First-principles data

At the r2SCAN (VASP, relaxed) level, B_Si in the film at the a-Ti₀.₃₃Si₀.₆₇/Si interface (sample 3, site 12, neighbors: 4 Ti, 3 Si) shows a bulk-to-site segregation energy of -1.92 eV, an n-SBH change of -0.136 eV and a V_doped − V_undoped of 2.53 Å3.
At the HSE06 (our DFT code, unrelaxed) level, the Ga-on-Si defect in atomic layer 5 (site 1, next to 4 Si atoms) of the Si/amorphous Ti₀.₅₀Si₀.₅₀ junction, sample 1 shows a bulk-to-site segregation energy of -0.705 eV and an n-SBH change of 1.07 eV.
According to r2SCAN (VASP, relaxed), substitutional Ga on Si site 1 (1 Ge and 3 Si neighbors) in layer 2 of the a-Ti₀.₆₂(Si,Ge)0.38/Si₀.₅Ge₀.₅ interface (sample 3) has a bulk-to-site segregation energy of -0.301 eV, an n-SBH change of 0.112 eV and a V_doped − V_undoped of 0.528 Å3.
At the r2SCAN (VASP, relaxed, spin orbit: False) level, Sb substituting for Ge at the contact between amorphous Ti₀.₅₀(Si,Ge)0.50 and Si₀.₅Ge₀.₅ (sample 15, atomic layer 2, site 4, coordinated by 4 Ge) shows a bulk-to-site segregation energy of -0.968 eV, an n-SBH change of -0.576 eV and a V_doped − V_undoped of 6.50 Å3.